{"formula": "tetragonal Bi2F2O4Th", "sg": "I4_1/amd", "xc": "DFT-HSE06", "computed energy gap [eV]": 3.25}
{"formula": "orthorhombic FO2V", "sg": "Cmcm", "xc": "DFT-HSE06", "computed energy gap [eV]": 2.84}
{"formula": "chalcopyrite GaLiTe2", "sg": "I-42d", "xc": "DFT-HSE06", "computed energy gap [eV]": 2.53, "measured": "band gap = 2.41 eV (chalcopyrite, single crystal, 298 K)"}
{"formula": "tetragonal Au2CdH2Sm2", "sg": "P4/mbm", "xc": "DFT-r2SCAN", "remark": "4f levels left out", "computed energy gap [eV]": 0.00}
{"formula": "tetragonal AsBiLaNi2", "sg": "P4/nmm", "xc": "DFT-r2SCAN", "computed energy gap [eV]": 0.00}
{"formula": "LiGeBO4", "sg": "I-4", "xc": "DFT-HSE06", "computed energy gap [eV]": 6.81}
{"formula": "rhombohedral BaH2O10V2Zn3", "sg": "R-3m", "xc": "DFT-HSE06", "computed energy gap [eV]": 4.66}
{"formula": "orthorhombic ordered Hf0.5Ti0.5NCl", "sg": "Pmm2", "xc": "DD-r2SCANH with spin-orbit coupling", "computed energy gap [eV]": 2.35}
{"formula": "hexagonal ordered Hf0.5Zr0.5Ni3", "sg": "P6_3/mmc", "xc": "DFT-PBEsol", "computed energy gap [eV]": 0.00}
{"formula": "cubic Fr2GeH6", "sg": "Fm-3m", "xc": "DFT-r2SCAN", "computed energy gap [eV]": 1.75}
{"formula": "RbNbO3", "sg": "P4mm", "xc": "DFT-HSE06", "computed energy gap [eV]": 3.06}
{"formula": "Mn2TlAsTe", "sg": "I4mm", "xc": "DFT-HSE06", "computed energy gap [eV]": 1.17}
{"formula": "orthorhombic Mg5MnNiO8", "sg": "Immm", "xc": "r2SCAN+rVV10", "computed energy gap [eV]": 2.30}
{"formula": "RbNbTe3", "sg": "Pnna", "xc": "r2SCAN+rVV10", "computed energy gap [eV]": 0.00}
{"formula": "hexagonal BCa3O3Sb", "sg": "P6_3/mmc", "xc": "DFT-r2SCAN", "computed energy gap [eV]": 2.55}
{"formula": "tetragonal ordered Cs0.6Rb0.4Br0.4Cl0.6", "sg": "P4/mmm", "xc": "DFT-HSE06", "computed energy gap [eV]": 5.80}
{"formula": "tetragonal H6Na2Pd3Rb4", "sg": "I4/mmm", "xc": "DFT-HSE06", "computed energy gap [eV]": 1.08}
{"formula": "chalcopyrite AgGaS2", "sg": "I-42d", "xc": "DFT-HSE06", "computed energy gap [eV]": 2.23, "measured": "band gap = 2.73 eV (direct)"}
{"formula": "YbIn2Se4", "sg": "Cccm", "xc": "r2SCAN+rVV10", "computed energy gap [eV]": 0.06}
{"formula": "rhombohedral LaRbSe2", "sg": "R-3m", "xc": "r2SCAN+rVV10", "computed energy gap [eV]": 2.59}
{"formula": "monoclinic ordered KTe0.5S1.5", "sg": "Cc", "xc": "HSEsol", "computed energy gap [eV]": 3.31}
{"formula": "orthorhombic AuFr3Sn4", "sg": "Imm2", "xc": "DFT-HSE06", "computed energy gap [eV]": 1.14}
{"formula": "tetragonal ordered Sr0.5Ca0.5HfO3", "sg": "I-42m", "xc": "DFT-r2SCAN", "computed energy gap [eV]": 4.78}
{"formula": "orthorhombic H2RbTl", "sg": "Cmcm", "xc": "DFT-HSE06", "computed energy gap [eV]": 0.29}